First-principles data

- non-crystalline Ga2O3, Ga atom (neighbours O at 1.86, 1.96, 1.98 and 2.14 Å; H at 1.62 Å; nearest metal Ga at 3.07 Å; 1.62 Å from the defect) at interstitial H (charge -1; as H on metal; nearest metals Ga at 1.6 Å, Ga at 1.9 Å, Ga at 2.9 Å, Ga at 3.0 Å and Ga at 3.4 Å): HSE06 on r²SCAN geometries (remark: such values missed their lab check; a learned potential made the glass; usually not the lowest form at this charge; includes a lasting rearrangement of the glass) ⁷¹Ga QCC (C_Q) -31.9 MHz, asymmetry parameter η of the electric field gradient tensor 0.78
- amorphous In-Ga-Zn-O (In:Ga:Zn = 2:1:2), Ga atom (bonded to 5 O; 3.79 Å from the defect) at an O vacancy with one H 2.3 Å away (charge -1; as H on metal; the missing O was bonded to 2 In and 1 Zn; the metals nearest to the vacant site are In at 1.6 Å, In at 1.8 Å, Zn at 2.3 Å, Zn at 2.8 Å and Zn at 3.3 Å): LAK on r²SCAN geometries (remark: such values missed their lab check; a learned potential made the glass; metals trap two of the electrons, and in HSE06 such forms are almost never as stable as charge +1) ⁷¹Ga QCC (C_Q) -18.9 MHz
- amorphous In-Ga-Zn oxide (In:Ga:Zn = 1:2:1), Ga atom (bonded to 4 O at 1.81 to 1.88 Å), defect-free, quenched sample 8: LAK on r²SCAN geometries (remark: such values missed their lab check; a learned potential made the glass) ⁷¹Ga QCC (C_Q) 23.0 MHz
- amorphous In-Ga-Zn oxide (In:Ga:Zn = 10:1:1), Ga atom (bonded to 4 O at 1.85 to 1.91 Å), defect-free, quenched sample 6: r²SCAN with semicore states (remark: such values missed their lab check; a learned potential made the glass) ⁷¹Ga QCC (C_Q) 19.7 MHz
- amorphous Ga-Zn oxide (Ga:Zn = 1:1), Ga atom (bonded to 4 O; 3.55 Å from the defect) at interstitial H (charge -1; as H on metal; nearest metals Zn at 1.7 Å, Zn at 1.7 Å, Ga at 3.1 Å, Ga at 3.2 Å and Ga at 3.4 Å): LAK on r²SCAN geometries (remark: such values missed their lab check; a learned potential made the glass; usually not the lowest form at this charge; the sign means little, as η is near 1) ⁷¹Ga QCC (C_Q) -14.1 MHz
- amorphous In-Ga-Zn oxide (In:Ga:Zn = 2:3:1), Ga atom (bonded to 4 O; 3.14 Å from the defect) at an O vacancy holding two H (charge 0; as two H on metals; the missing O was bonded to 1 In and 2 Ga; nearest metals Ga at 1.8 Å, In at 2.2 Å, Ga at 2.4 Å, Ga at 3.4 Å and Ga at 3.8 Å): HSE06 on r²SCAN geometries (remark: such values missed their lab check; a learned potential made the glass) ⁷¹Ga QCC (C_Q) 9.3 MHz
- amorphous In-Ga mixed oxide with a molar In-to-Ga ratio of 1:5, Ga atom (bonded to 5 O and 1 H; to 6 O without the defect; 2.07 Å from the defect) at an O vacancy holding two H (charge 0; as two H on metals; the missing O was bonded to 3 Ga; nearest metals Ga at 2.0 Å, Ga at 2.1 Å, Ga at 2.5 Å, Ga at 3.4 Å and In at 3.5 Å): LAK on r²SCAN geometries (remark: such values missed their lab check; a learned potential made the glass; the sign means little, as η is near 1) ⁷¹Ga QCC (C_Q) 10.7 MHz
- amorphous In-Ga-Zn oxide (In:Ga:Zn = 1:4:1), Ga atom (bonded to 5 O; 3.91 Å from the defect) at an O vacancy (charge 0; the missing O was bonded to 1 In and 3 Ga; nearest metals Ga at 1.5 Å, Ga at 2.0 Å, Ga at 2.4 Å, In at 2.5 Å and Ga at 3.2 Å): LAK on r²SCAN geometries (remark: such values missed their lab check; a learned potential made the glass) ⁷¹Ga QCC (C_Q) -15.6 MHz
- amorphous Ga-Zn mixed oxide with a molar Ga-to-Zn ratio of 5:1, Ga atom (bonded to 4 O; 3.00 Å from the defect) at an O vacancy with one H 2.4 Å away (charge -1; as H on metal; the missing O was bonded to 3 Ga; the metals nearest to the vacant site are Ga at 1.5 Å, Ga at 1.7 Å, Ga at 2.1 Å, Ga at 3.1 Å and Zn at 3.4 Å): r2SCAN meta-GGA (remark: such values missed their lab check; a learned potential made the glass; metals trap two of the electrons) ⁷¹Ga QCC (C_Q) -18.8 MHz, asymmetry parameter η of the electric field gradient tensor 0.71
- amorphous Ga-Zn mixed oxide with a molar Ga-to-Zn ratio of 2:1, Ga atom (bonded to 4 O; 3.30 Å from the defect) at an O vacancy with one H 3.4 Å away (charge +1; as H on metal; the missing O was bonded to 2 Ga and 1 Zn; the metals nearest to the vacant site are Ga at 1.7 Å, Ga at 2.0 Å, Zn at 2.1 Å, Ga at 3.3 Å and Zn at 3.4 Å): HSE06 on r²SCAN geometries (remark: such values missed their lab check; a learned potential made the glass; the sign means little, as η is near 1) ⁷¹Ga QCC (C_Q) 17.1 MHz
- amorphous In-Ga mixed oxide with a molar In-to-Ga ratio of 1:1, Ga atom (bonded to 4 O; 3.88 Å from the defect) at an O vacancy (charge +2; the missing O was bonded to 2 In and 1 Ga; nearest metals In at 2.3 Å, In at 2.4 Å, Ga at 3.3 Å, In at 3.4 Å and In at 3.6 Å): LAK on r²SCAN geometries (remark: such values missed their lab check; a learned potential made the glass) ⁷¹Ga QCC (C_Q) -17.2 MHz
- amorphous Ga-Zn mixed oxide with a molar Ga-to-Zn ratio of 1:5, Ga atom (bonded to 5 O at 1.89 to 2.11 Å), defect-free, quenched sample 6: r²SCAN with semicore states (remark: such values missed their lab check; a learned potential made the glass; the sign means little, as η is near 1) ⁷¹Ga QCC (C_Q) -25.5 MHz
- amorphous In-Ga mixed oxide with a molar In-to-Ga ratio of 1:2, Ga atom (bonded to 4 O; to 5 O without the defect; 2.47 Å from the defect) at an O vacancy holding one H (charge -1; as H on metal; the missing O was bonded to 3 Ga; nearest metals Ga at 1.9 Å, Ga at 2.2 Å, Ga at 2.5 Å, Ga at 2.5 Å and Ga at 2.9 Å): r2SCAN meta-GGA (remark: such values missed their lab check; a learned potential made the glass; metals trap two of the electrons, and in HSE06 such forms are almost never as stable as charge +1; includes a lasting rearrangement of the glass) ⁷¹Ga QCC (C_Q) 29.4 MHz, asymmetry parameter η of the electric field gradient tensor 0.47
- amorphous Ga-Zn mixed oxide with a molar Ga-to-Zn ratio of 1:2, Ga atom (bonded to 4 O at 1.80 to 1.91 Å), defect-free, quenched sample 6: LAK on r²SCAN geometries (remark: such values missed their lab check; a learned potential made the glass; the sign means little, as η is near 1) ⁷¹Ga QCC (C_Q) -16.1 MHz
- amorphous In-Ga mixed oxide with a molar In-to-Ga ratio of 2:1, Ga atom (bonded to 5 O; to 4 O without the defect; 3.54 Å from the defect) at an O vacancy with one H 2.6 Å away (charge -1; as H on metal; the missing O was bonded to 3 In and 1 Ga; the metals nearest to the vacant site are In at 1.7 Å, Ga at 2.2 Å, In at 2.2 Å, Ga at 2.5 Å and Ga at 3.5 Å): LAK on r²SCAN geometries (remark: such values missed their lab check; a learned potential made the glass; metals trap two of the electrons, and in HSE06 such forms are almost never as stable as charge +1) ⁷¹Ga QCC (C_Q) -17.6 MHz
- underdense amorphous InGaZnO4 of density 5.53 g/cm³, Ga atom (bonded to 4 O; 3.01 Å from the defect) at an O vacancy with one H 2.5 Å away (charge -1; as H on metal; the missing O was bonded to 4 In; the metals nearest to the vacant site are In at 1.9 Å, In at 2.0 Å, In at 2.5 Å, In at 2.7 Å and Ga at 3.6 Å): LAK on r²SCAN geometries (remark: such values missed their lab check; a learned potential made the glass; metals trap two of the electrons, and in HSE06 such forms are almost never as stable as charge +1; includes a lasting rearrangement of the glass) ⁷¹Ga QCC (C_Q) 11.6 MHz
- amorphous In-Ga-Zn-O (In:Ga:Zn = 3:2:1), Ga atom (bonded to 5 O; 2.94 Å from the defect) at interstitial H (charge -1; as H on metal; nearest metals In at 1.9 Å, In at 2.2 Å, In at 2.7 Å, In at 2.8 Å and Ga at 2.9 Å): LAK on r²SCAN geometries (remark: such values missed their lab check; a learned potential made the glass; usually not the lowest form at this charge) ⁷¹Ga QCC (C_Q) 14.7 MHz
- amorphous In-Ga-Zn-O (In:Ga:Zn = 3:1:1), Ga atom (bonded to 4 O; 3.69 Å from the defect) at an O vacancy (charge 0; the missing O was bonded to 3 In; nearest metals In at 1.7 Å, In at 1.9 Å, In at 2.0 Å, In at 3.6 Å and Zn at 3.7 Å): r2SCAN meta-GGA (remark: such values missed their lab check; a learned potential made the glass; the sign means little, as η is near 1) ⁷¹Ga QCC (C_Q) 22.8 MHz, asymmetry parameter η of the electric field gradient tensor 0.94